Computed values

We ran r²SCAN on PbZrO3 (R-3) (+1.5% uniaxial strain along [0001], other dimensions held) and found that its mean distance to the nearest neighbour is 2.136 Å, its shortest distance from Zr to its first shell of neighbours is 2.098 Å and its longest distance from Zr to its first shell of neighbours is 2.112 Å.